formula, space group, functional, remark, result
In2BiSb, I-42d, r²SCAN, "only rough, in a semimetal", ratio of the second-largest to the largest principal plasma energy 0.97
Rh2ZrSi, "Cmcm, orthorhombic", r²SCAN, -, ratio of the second-largest to the largest principal plasma energy 0.68; solar absorptance of a flat surface 44 %; light transmittance τ_v of a layer of thickness 10 nm under daylight illumination 19 %; −Re(ε)/Im(ε) at a wavelength of 633 nm 0.00; reflectance at 633 nm 55 %; 633 nm reflectivity contrast between light polarizations 6 points
Zr3InC2, "P63/mmc, hexagonal", r²SCAN, -, ratio of the second-largest to the largest principal plasma energy 1; solar absorptance of a flat surface 49 %; light transmittance τ_v of a layer of thickness 200 nm under daylight illumination 0.00 %; −Re(ε)/Im(ε) at a wavelength of 555 nm 0.00; reflectance at 555 nm 49 %; 555 nm reflectivity contrast between light polarizations 4 points
La3SnN, "Pm-3m, cubic", r²SCAN, -, ratio of the second-largest to the largest principal plasma energy 1; solar absorptance of a flat surface 51 %; light transmittance τ_v of a layer of thickness 200 nm under daylight illumination 0.00 %; −Re(ε)/Im(ε) at a wavelength of 555 nm 0.00; reflectance at 555 nm 44 %; 555 nm reflectivity contrast between light polarizations 0 points
Sc3NiSi3, "C2/m, monoclinic", r²SCAN, -, ratio of the second-largest to the largest principal plasma energy 0.78; solar absorptance of a flat surface 49 %; light transmittance τ_v of a layer of thickness 10 nm under daylight illumination 29 %; −Re(ε)/Im(ε) at a wavelength of 633 nm 0.00; reflectance at 633 nm 45 %; 633 nm reflectivity contrast between light polarizations 4 points
HfNiGa, "P-62m, hexagonal", r²SCAN, -, ratio of the second-largest to the largest principal plasma energy 0.16; solar absorptance of a flat surface 45 %; light transmittance τ_v of a layer of thickness 10 nm under daylight illumination 16 %; −Re(ε)/Im(ε) at a wavelength of 633 nm 0.00; reflectance at 633 nm 53 %; 633 nm reflectivity contrast between light polarizations 6 points
MnCo5Ga2, I4/mmm, r²SCAN, -, ratio of the second-largest to the largest principal plasma energy 0.96; solar absorptance of a flat surface 40 %; light transmittance τ_v of a layer of thickness 10 nm under daylight illumination 26 %; −Re(ε)/Im(ε) at a wavelength of 633 nm 0.14; reflectance at 633 nm 56 %; 633 nm reflectivity contrast between light polarizations 6 points
NdMgNi4, "F-43m, cubic", r²SCAN, -, ratio of the second-largest to the largest principal plasma energy 1; solar absorptance of a flat surface 38 %; light transmittance τ_v of a layer of thickness 10 nm under daylight illumination 28 %; −Re(ε)/Im(ε) at a wavelength of 800 nm 0.17; reflectance at 800 nm 63 %; 800 nm reflectivity contrast between light polarizations 0 points
CuRuO4, "Pnc2, orthorhombic", r²SCAN, -, ratio of the second-largest to the largest principal plasma energy 0.67; solar absorptance of a flat surface 43 %; light transmittance τ_v of a layer of thickness 10 nm under daylight illumination 41 %; −Re(ε)/Im(ε) at a wavelength of 633 nm 0.54; reflectance at 633 nm 60 %; 633 nm reflectivity contrast between light polarizations 9 points
Rh3Se8, "R-3, rhombohedral", r²SCAN, -, ratio of the second-largest to the largest principal plasma energy 1; solar absorptance of a flat surface 56 %; light transmittance τ_v of a layer of thickness 200 nm under daylight illumination 0.00 %; −Re(ε)/Im(ε) at a wavelength of 555 nm 0.00; reflectance at 555 nm 48 %; 555 nm reflectivity contrast between light polarizations 12 points
PbLa3O2, "I4/mmm, tetragonal", r²SCAN, -, ratio of the second-largest to the largest principal plasma energy 1; solar absorptance of a flat surface 57 %; light transmittance τ_v of a layer of thickness 200 nm under daylight illumination 0.00 %; −Re(ε)/Im(ε) at a wavelength of 555 nm 0.00; reflectance at 555 nm 44 %; 555 nm reflectivity contrast between light polarizations 2 points
MoFeSi, Pnma, r²SCAN, -, ratio of the second-largest to the largest principal plasma energy 0.72; solar absorptance of a flat surface 43 %; light transmittance τ_v of a layer of thickness 200 nm under daylight illumination 0.00 %; −Re(ε)/Im(ε) at a wavelength of 555 nm 0.00; reflectance at 555 nm 53 %; 555 nm reflectivity contrast between light polarizations 3 points
SmPdZn, "P-62m, hexagonal", r²SCAN, -, ratio of the second-largest to the largest principal plasma energy 0.71; solar absorptance of a flat surface 38 %; light transmittance τ_v of a layer of thickness 10 nm under daylight illumination 31 %; −Re(ε)/Im(ε) at a wavelength of 633 nm 0.37; reflectance at 633 nm 56 %; 633 nm reflectivity contrast between light polarizations 2 points
Sm3NiSi2, "Pnma, orthorhombic", r²SCAN, -, ratio of the second-largest to the largest principal plasma energy 0.65; solar absorptance of a flat surface 50 %; light transmittance τ_v of a layer of thickness 10 nm under daylight illumination 29 %; −Re(ε)/Im(ε) at a wavelength of 633 nm 0.00; reflectance at 633 nm 49 %; 633 nm reflectivity contrast between light polarizations 3 points
Li2PdIn, "F-43m, cubic", r²SCAN, -, ratio of the second-largest to the largest principal plasma energy 1; solar absorptance of a flat surface 17 %; light transmittance τ_v of a layer of thickness 10 nm under daylight illumination 59 %; −Re(ε)/Im(ε) at a wavelength of 532 nm 2.89; reflectance at 532 nm 81 %; 532 nm reflectivity contrast between light polarizations 0 points
Hf4CoN2, "Cmcm, orthorhombic", r²SCAN, -, ratio of the second-largest to the largest principal plasma energy 0.75; solar absorptance of a flat surface 49 %; light transmittance τ_v of a layer of thickness 10 nm under daylight illumination 30 %; −Re(ε)/Im(ε) at a wavelength of 633 nm 0.00; reflectance at 633 nm 45 %; 633 nm reflectivity contrast between light polarizations 4 points